Simulation summary

compound & space group & system & functional & remark & result \\
\hline
FeIn4 & Im-3m & spins 120° spiral & r²SCAN & doubtful & relative energy ΔE (FM start = 0) 187.7 meV per Fe atom \\
PbFI & - & 2D slab, uniaxial strain of +1% in the sheet plane, transverse to the shortest primitive vector & DFT-LDA & - & energy relative to the unstrained structure 0.428 meV per atom; in-plane uniaxial stress (+ tensile, − compressive) 0.482 N/m \\
VNi & I41/amd & - & PBEsol+SOC & doubtful: it includes the strain energy of another functional's geometry & energy relative to the CsCl-type phase -101.0 meV per atom \\
As3Al5N7P & P3m1 & on the lattice of In3Al5N7P & HSE & - & density of states N(E) averaged over approximately E$_{F}$ ± 0.4 eV 0.105 states/eV per atom \\
SrIn$_{2}$ & P6/mmm, #191 & - & r²SCAN & doubtful: it relaxed to a cell whose proportions differ from the given one's by over 8% & bulk modulus B 27 GPa \\
SrCaMgPAs & Cmc2$_{1}$, #36 & - & GGA-PBEsol & - & θ$_{D}$ from the mean sound velocity 335.0 K \\
Au$_{6}$InSn & Cmmm, #65 & - & GGA-PBEsol & without LO-TO splitting & top zone-centre optical mode 155 cm-1 \\
CsKHgPb & Ama2, #40 & - & B1WC & - & calculated E$_{gap}$ 0.95 eV \\
PdCo$_{3}$SiGe$_{3}$ & Cm, #8 & - & HISS & - & volume 13.0 Å³ per atom \\
Co$_{2}$PtNi & Pmmm, #47 & - & GGA-PBEsol & - & formation energy per atom -0.03 eV/atom \\
ordered Mg$_{0.25}$Hg$_{0.75}$S$_{0.625}$Se$_{0.375}$ & P3m1, #156 & under biaxial strain of -1.2% in the (11-20) plane & MACE-MPA-0+D3(BJ) (machine-learned potential) & - & energy relative to the unstrained structure 1.355 meV per atom; direction-averaged in-plane stress σ$_{ip}$ (positive for tension) -0.668 GPa \\
ordered Mg$_{0.5}$Hg$_{0.5}$Te & Pmn2$_{1}$, #31 & [010] axis strained by +1.5%, remaining dimensions unchanged & HSE & - & calculated E$_{gap}$ 1.25 eV \\
Ta$_{2}$W$_{3}$C$_{2}$N$_{3}$ & Amm2, #38 & under biaxial strain of -1.5% in the (010) plane & r²SCAN & - & volume 10.3 Å³ per atom \\
Li$_{2}$SnI$_{4}$ & P1, #1 & P1-type order, 62% pairs of dissimilar atoms & HSE & - & calculated E$_{gap}$ 2.54 eV \\
Rb$_{2}$Ag$_{2}$TiSe$_{4}$ & C222, #21 & - & HSE & - & mass density 4.641 g cm⁻³; avg. NN distance r$_{NN}$ 2.719 Å; length of lattice vector a 6.246 Å; b lattice parameter 13.86 Å; c 6.204 Å; average of the 4 shortest interatomic distances from the Ti site 2.411 Å \\
Cs$_{4}$CdSc$_{2}$Cl$_{12}$ & R-3m, #166 & - & PET-OMAD-S (machine-learned potential) & - & formation energy per atom -2.02 eV/atom \\